Simulation summary

crystal; space group; system; theory; remark; result
R-3m CdCN2 (01-12)/Pnnm RuP2 (010) interface; -; -; r²SCAN+rVV10 with HSE06 band edges; -; "valence-band offset (film minus the substrate) -0.395 eV; conduction-band offset (film minus the substrate) 2.16 eV"
Mo on amorphous Al2O3; -; -; DFT (r2SCAN); "a learned potential made the glass; this method failed a lab check: effective work function on HfO₂"; EWF 3.97 eV
C2/m NbAs2 (20-1) deposited on F-43m CdTe (100), lattice match 2; -; -; r²SCAN+rVV10; this method failed a lab check: work of separation; work of separation 0.440 J/m^2
R-3m RbNdO2(0001) on I-42d CuGaS2(101), fit 2; -; -; r²SCAN+rVV10; -; "work of separation 0.196 J/m^2; shortest interatomic distance across the interface 3.24 Å; interface dipole potential step ΔV -2.20 eV"
I4/mmm RbAgO (110)/P4_2/mnm SnO2 (101) interface; -; -; r²SCAN+rVV10 with HSE06 band edges; -; "valence-band offset (film minus the substrate) 0.328 eV; conduction-band offset (film minus the substrate) 0.356 eV"
I4/mcm Zr2Ni (211) deposited on Im-3m W (110); -; -; r²SCAN+rVV10; -; "work of separation 4.93 J/m^2; shortest interatomic distance across the interface 2.43 Å; work function difference (film minus the substrate) -0.978 eV"
Fm-3m LaS (100) contact on P4/nmm AgLaOS (102); -; -; r²SCAN+rVV10 with HSE06 band edges; this method failed a lab check: a barrier's change between two metals on one substrate; "Schottky barrier Φ_n -0.0563 eV; Schottky barrier Φ_p 2.45 eV"
Pa-3 RuTe2 (111)/I4_122 CdAs2 (100) interface; -; -; r²SCAN+rVV10 with HSE06 band edges; -; "valence-band offset (film minus the substrate) -0.195 eV; conduction-band offset (film minus the substrate) -0.404 eV"
P6_3/mmc Mg (0001) deposited on P2_1/c MoO2 (010); -; -; r²SCAN+rVV10; -; "work of separation 2.07 J/m^2; shortest interatomic distance across the interface 1.95 Å; work function difference (film minus the substrate) -2.22 eV"
Pnma YScO3(100) on Pm-3m SrTiO3(110); -; -; r²SCAN+rVV10 with HSE06 band edges; -; "valence-band offset (film minus the substrate) -0.236 eV; conduction-band offset (film minus the substrate) 2.73 eV"
Cu3FeS4; I-42m; (112) surface; DFT (r2SCAN); -; γ_surf 0.6 J/m^2
I-42m Cu2CdSnTe4 (101) deposited on F-43m ZnS (110); -; -; r²SCAN+rVV10; -; "work of separation 0.427 J/m^2; shortest interatomic distance across the interface 2.53 Å; interface dipole potential step ΔV -0.579 eV"